First-principles data

With LDA, we obtain for ordered Ba0.5Sr0.5PbO3 (I-42m) (remark: doubtful: it includes the strain energy of another functional's geometry) an enthalpy of mixing ΔH_mix from the I4/mcm end members BaPbO3 and SrPbO3 of 0.407 meV per atom.